DFT results

We ran SevenNet-0 (machine-learned potential) on Cd2Sn2SSe3 (space group P3m1) (remark: without LO-TO splitting) and found that its ω_max(Γ) is 208 cm^-1.
We ran r2SCAN+D3(BJ) on InPS2Se2 (space group C2) (remark: without LO-TO splitting) and found that its ω_max(Γ) is 544 cm^-1.
When SrLa2S2H4 (space group I4/mmm) is calculated with r2SCAN+D3(BJ)-ATM (remark: without LO-TO splitting), the ω_max(Γ) is 1070 cm^-1.
When Sc2RuPd (space group P4/mmm) is calculated with GGA-PBEsol (remark: without LO-TO splitting), the ω_max(Γ) is 325 cm^-1.
When SrMgZnGa2 (space group No. 119) (+1.5% biaxial strain in the (110) plane, other dimensions held) is calculated with HISS (remark: without LO-TO splitting), the ω_max(Γ) is 231 cm^-1.
We ran GGA-PBEsol on NaLaAuBi (space group No. 216) (remark: without LO-TO splitting) and found that its ω_max(Γ) is 160 cm^-1.
When HfAl2Si (space group No. 139) is calculated with r²SCAN (remark: without LO-TO splitting), the ω_max(Γ) is 351 cm^-1.
We ran HSE on Si5GeSn4 (space group No. 119) (at 2 GPa) (remark: without LO-TO splitting) and found that its ω_max(Γ) is 386 cm^-1.
When GeSi4 (space group I-4m2) is calculated with r²SCAN (remark: without LO-TO splitting), the ω_max(Γ) is 503 cm^-1.
We ran r²SCAN on Ba2CaB2O6 (space group No. 166) (remark: without LO-TO splitting) and found that its ω_max(Γ) is 1217 cm^-1.
When Mg3Zn3S4Se2 (space group No. 99) is calculated with PET-OMat-S (machine-learned potential) (remark: without LO-TO splitting), the ω_max(Γ) is 321 cm^-1.
We ran r²SCAN on RuRhPtAl3 (space group Amm2) (remark: without LO-TO splitting) and found that its ω_max(Γ) is 350 cm^-1.
We ran r²SCAN on SrGaAlS4 (space group No. 125) (on the lattice of SrGaAlSe4) (remark: without LO-TO splitting) and found that its ω_max(Γ) is 467 cm^-1.
When CdZnO2 (space group No. 156) is calculated with r²SCAN (remark: without LO-TO splitting), the ω_max(Γ) is 566 cm^-1.
When Cd2Hg2SeS2Te (space group No. 6) (+2% uniaxial strain along [010]) is calculated with SG4 (remark: without LO-TO splitting), the ω_max(Γ) is 260 cm^-1.
When MgCdSn2O6 (space group No. 146) is calculated with r²SCAN (remark: without LO-TO splitting), the ω_max(Γ) is 703 cm^-1.
We ran HISS on Ba2GeAl (space group R3m) (remark: without LO-TO splitting) and found that its ω_max(Γ) is 309 cm^-1.
We ran r²SCAN on La3Zn2Ga (space group No. 123) (-0.75% biaxial strain in the (100) plane) (remark: without LO-TO splitting) and found that its ω_max(Γ) is 119 cm^-1.
When Cs2NaAlF6 (space group No. 225) is calculated with r²SCAN (remark: without LO-TO splitting), the ω_max(Γ) is 531 cm^-1.
We ran GGA-PBEsol on Lu2Pb2O7 (space group No. 227) (on the lattice of Lu2Sn2O7) (remark: without LO-TO splitting) and found that its ω_max(Γ) is 700 cm^-1.
When SnI2 (space group No. 156) (on the lattice of PbI2) is calculated with rVV10 (remark: without LO-TO splitting), the ω_max(Γ) is 137 cm^-1.
We ran GGA-PBEsol on CoAgTe4 (space group No. 10) (at 0.5 GPa) (remark: without LO-TO splitting) and found that its ω_max(Γ) is 245 cm^-1.
When Li2SiS3 (space group Cc) is calculated with r²SCAN (remark: without LO-TO splitting), the ω_max(Γ) is 596 cm^-1.
When CdI2-type SnSe2 (+1.5% shear strain between [11-20] and [1-100]) is calculated with optB88-vdW (remark: without LO-TO splitting), the ω_max(Γ) is 226 cm^-1.
When HgZnS2 (space group I-42d) (at 4.5 GPa) is calculated with GGA-PBEsol (remark: without LO-TO splitting), the ω_max(Γ) is 352 cm^-1.
We ran PET-OMat-S (machine-learned potential) on Ga5As2Sb3 (space group Imm2) (on the lattice of Al5As2Sb3) (remark: without LO-TO splitting) and found that its ω_max(Γ) is 240 cm^-1.
When In5NP3As (space group No. 160) is calculated with r²SCAN (remark: without LO-TO splitting), the ω_max(Γ) is 507 cm^-1.
When KInS (space group No. 11) is calculated with GGA-PBEsol (remark: without LO-TO splitting), the ω_max(Γ) is 226 cm^-1.
We ran GGA-PBEsol on Mg2NiGa3 (space group No. 25) (remark: without LO-TO splitting) and found that its ω_max(Γ) is 267 cm^-1.
We ran r²SCAN on In3BN3P (space group No. 156) (remark: without LO-TO splitting) and found that its ω_max(Γ) is 919 cm^-1.
We ran PET-MAD-S 1.6 (machine-learned potential) on BaVN3 (space group No. 63) (at 16 GPa) (remark: without LO-TO splitting) and found that its ω_max(Γ) is 1260 cm^-1.
When K2SBr6 (space group No. 225) is calculated with PET-MAD-S 1.6 (machine-learned potential) (remark: without LO-TO splitting), the ω_max(Γ) is 317 cm^-1.